Calculated properties

Formula, Symmetry, Case, Functional, Remark, Result
ordered Zr₀.₅Ti₀.₅SSe, #156, -, PBE+D3(BJ), -, min. optical phonon freq. at Γ (imag. as negative) 36.77 cm-1
2H-SiC, -, -, GFN1-xTB (tight binding), -, min. optical phonon freq. at Γ (imag. as negative) 232.7 cm-1
AlPS4, I222, -, MACE-MPA-0+D3(BJ) (machine-learned potential), doubtful: it relaxed to a cell whose proportions differ from the given one's by over 8%, min. optical phonon freq. at Γ (imag. as negative) 62.91 cm-1
chalcopyrite AgAlTe₂, -, "+2.25% biaxial strain in the (001) plane, other dimensions held", PBE, -, min. optical phonon freq. at Γ (imag. as negative) 34.64 cm-1
gamma-P₃N₅, -, at 2 GPa, PBEsol, -, min. optical phonon freq. at Γ (imag. as negative) 260.1 cm-1; average high-frequency dielectric constant 5.376; orientationally averaged refractive index in the long-wavelength limit 2.319
Ca2O, R-3m, -, PBE+D3(BJ), -, min. optical phonon freq. at Γ (imag. as negative) 119.8 cm-1
Sc₂GaAlS₅O, #8, -, PBEsol, -, min. optical phonon freq. at Γ (imag. as negative) 77.35 cm-1
Hf2WVO8, C2/m, -, MACE-MPA-0 (machine-learned potential), -, min. optical phonon freq. at Γ (imag. as negative) -95.78 cm-1